Mg3Rh3In (R-3m, rhombohedral) was studied in DFT (r2SCAN), where its heat of formation equals -0.5 eV per atom. MnTa2(P2O7)3 (P21/c, monoclinic) was studied in r2SCAN+U, where its heat of formation equals -2.6 eV per atom. Within r2SCAN+rVV10, Y6GaTe3Se2 (C2/m, monoclinic) is found to have a heat of formation of -1.7 eV per atom. Eu3AsSe2 (Immm) was studied in r2SCAN+rVV10, where its heat of formation equals -2.1 eV per atom. Within DFT (r2SCAN), YPtSi (P-6m2, hexagonal) is found to have a heat of formation of -1.2 eV per atom. Sn2VF6 (C2/m, monoclinic) was studied in r2SCAN+U+rVV10, where its heat of formation equals -2.5 eV per atom. Within DFT (r2SCAN), Sc6BBi2 (Fm-3m, cubic) is found to have a heat of formation of -0.5 eV per atom. Ca11AlSb9 (Iba2) was studied in r2SCAN+rVV10, where its heat of formation equals -1.2 eV per atom. Pd2CuAg3 (P-1) was studied in DFT (r2SCAN), where its heat of formation equals 0.0 eV per atom. Within r2SCAN+U+rVV10, CsYMnCl6 (P312) is found to have a heat of formation of -2.2 eV per atom. Within r2SCAN+rVV10, Rb4SnSiS6 (Cm, monoclinic) is found to have a heat of formation of -1.2 eV per atom. Within r2SCAN+rVV10, CrPoBr (P3m1) is found to have a heat of formation of -0.6 eV per atom.